With r2SCAN, we obtain for As2IrKMn (I-4m2, no. 119) a volume of 21.4 Å³/atom.

Calculations on InScYZn (F-43m, no. 216) with r2SCAN yield a volume of 22.6 Å³/atom.

With r2SCAN, we obtain for Fe3Ni3Pd2 (Pmmm, no. 47) a volume of 12.3 Å³/atom.

With r²SCAN+rVV10, we obtain for BaI4K3 (P63/mmc, no. 194) a volume of 42.9 Å³/atom.

Calculations on Bi2NiOsZr2 (I-42d, no. 122) with r2SCAN yield a volume of 21.4 Å³/atom.

Calculations on Au12Ca2Cu5 (R-3m, no. 166) with r2SCAN yield a volume of 17.8 Å³/atom.

With r2SCAN, we obtain for Zr2Pt9Sn (P4/mmm) a volume of 16.3 Å³/atom.

With r2SCAN, we obtain for Hf2CSe (P63/mmc) a volume of 15.8 Å³/atom.

With r2SCAN, we obtain for Pt4Sn4Y3 (Immm, no. 71) a volume of 22.0 Å³/atom.

Calculations on IrNi3 (Pm-3m, no. 221) with r2SCAN yield a volume of 11.7 Å³/atom.

Calculations on AsGa4Sb3 (I-42m, no. 121) with r²SCAN+rVV10 yield a volume of 26.9 Å³/atom.

With r2SCAN, we obtain for Co2Ga2Sr (Fddd, no. 70) a volume of 18.7 Å³/atom.

With r2SCAN, we obtain for Ir2Mg6Zn (P42/mnm, no. 136) a volume of 16.8 Å³/atom.

With r²SCAN+rVV10, we obtain for ClO4Rb2 (P42/mnm, no. 136) a volume of 22.7 Å³/atom.

Calculations on AlPSZn (R3m, no. 160) with r2SCAN yield a volume of 20.0 Å³/atom.

With r²SCAN+rVV10, we obtain for Br6InLiTh (P-31c, no. 163) a volume of 34.4 Å³/atom.